r²SCAN run on TiAgAl2 (P4/mmm) finished: interband ε2 (0.5 eV) = 28, interband ε2 (0.75 eV) = 26, interband ε2 (1 eV) = 26, interband ε2 (1.25 eV) = 26, interband ε2 (1.5 eV) = 25, interband ε2 (2 eV) = 21
r2SCAN+rVV10 run on Zr4AsTe5 (C2/m) finished: interband ε2 (0.5 eV) = 14, interband ε2 (0.75 eV) = 7.7, interband ε2 (1 eV) = 13, interband ε2 (1.25 eV) = 21, interband ε2 (1.5 eV) = 22, interband ε2 (2 eV) = 13
r²SCAN run on Zr4NiC3 (P63/mmc) finished: interband ε2 (3 eV) = 13, interband ε2 (5 eV) = 9.0
r²SCAN run on HfTaNb2 (P4/mmm) finished: interband ε2 (0.5 eV) = 65, interband ε2 (0.75 eV) = 36, interband ε2 (1 eV) = 37, interband ε2 (1.25 eV) = 24, interband ε2 (1.5 eV) = 20, interband ε2 (2 eV) = 10
r²SCAN run on Mg6AgGa2 (C2/m) finished: interband ε2 (3 eV) = 6.5, interband ε2 (5 eV) = 1.2
r²SCAN run on YSc3Zn8 (P3m1) finished: interband ε2 (0.5 eV) = 96, interband ε2 (0.75 eV) = 53, interband ε2 (1 eV) = 34, interband ε2 (1.25 eV) = 36, interband ε2 (1.5 eV) = 24, interband ε2 (2 eV) = 14
r²SCAN run on rock-salt MnN (Fm-3m) finished: interband ε2 (3 eV) = 7.9, interband ε2 (5 eV) = 6.8
r²SCAN run on Ta2CuAu (Pmm2) finished: interband ε2 (3 eV) = 23, interband ε2 (5 eV) = 9.8